Computed values

At the DD-PBE0 on HSE06 geometries level, the Si-Mn pair (Si_Ga–Mn_Ga) in alpha-GaN (charge +1, spin 2, about Cs symmetry, nucleus: Ga with 4 N at 1.93 to 1.95 Å, 3.23 Å from the atom with the most spin, mean of 2 alike) (remark: the isotropic part lacks core polarization) shows a Fermi contact term for ⁶⁹Ga of 15.0 MHz and an anisotropic part (A∥ − a_iso)/2 of the ⁶⁹Ga hyperfine interaction of 1.07 MHz.
At the DFT-HSE06 level, the N-Ge pair (N_O–Ge_Ga) in monoclinic Ga2O3 (charge +1, spin 1/2, on the Ga site with 4 O at a mean 1.84 Å and the O site with 3 Ga at a mean 1.87 Å, about C1 symmetry, nucleus: Ga with 4 O at 1.83 to 1.86 Å, 3.42 Å from the atom with the most spin) (remark: the isotropic part lacks core polarization) shows a Fermi contact term for ⁶⁹Ga of -7.35 MHz and an anisotropic part (A∥ − a_iso)/2 of the ⁶⁹Ga hyperfine interaction of 0.39 MHz.